ScNiIrZn in Pmmm, no. 47, 193Ir Mössbauer parameters by r²SCAN → isomer shift against Ir metal (Ir) 0.53 mm/s
Na₂IrH₂F₈ in C2/m, no. 12, 193Ir Mössbauer parameters by r²SCAN → isomer shift against Ir metal (Ir) -1.70 mm/s
SrHfTaIr₂ in I4̄m2, no. 119, 193Ir Mössbauer parameters by r²SCAN → isomer shift against Ir metal (Ir) 2.72 mm/s
Sr₃IrN₃ in P6₃/m, no. 176, 193Ir Mössbauer parameters by r²SCAN → isomer shift against Ir metal (Ir) 1.92 mm/s
YIr₄Zn₈ in I4/mmm, no. 139, 193Ir Mössbauer parameters by r²SCAN → isomer shift against Ir metal (Ir) -0.32 mm/s
CrIr₂Al₈ in Immm, no. 71, 193Ir Mössbauer parameters by r²SCAN → isomer shift against Ir metal (Ir) 0.47 mm/s
NbRh₆Ir₂ in C2/m, no. 12, 193Ir Mössbauer parameters by r²SCAN → isomer shift against Ir metal (Ir) 0.84 mm/s
IrI₂Br in C2/m, no. 12, 193Ir Mössbauer parameters by r2SCAN+rVV10 → isomer shift against Ir metal (Ir) -1.53 mm/s
Y₃IrPt₂Sn₃ in P6̄2m, no. 189, 193Ir Mössbauer parameters by r²SCAN → isomer shift against Ir metal (Ir) 0.15 mm/s
Sr₂IrSn₂ in C2/m, no. 12, 193Ir Mössbauer parameters by r²SCAN → isomer shift against Ir metal (Ir) 0.09 mm/s
SrIrPdGaSn in P4/nmm, no. 129, 193Ir Mössbauer parameters by r²SCAN → isomer shift against Ir metal (Ir) -0.35 mm/s
RuIr₂Ga₄ in I4/mmm, no. 139, 193Ir Mössbauer parameters by r²SCAN → isomer shift against Ir metal (Ir) -0.76 mm/s
Ag₂IrO₅ in C2/c, no. 15, 193Ir Mössbauer parameters by r²SCAN → isomer shift against Ir metal (Ir) 0.95 mm/s
Ca₂RhIrSn₄ in Amm2, no. 38, 193Ir Mössbauer parameters by r²SCAN → isomer shift against Ir metal (Ir) -0.22 mm/s
La₂IrZn₃ in Cm, no. 8, 193Ir Mössbauer parameters by r²SCAN → isomer shift against Ir metal (Ir) 1.31 mm/s
IrGaGe₂ in Cmcm, no. 63, 193Ir Mössbauer parameters by r²SCAN → isomer shift against Ir metal (Ir) -0.14 mm/s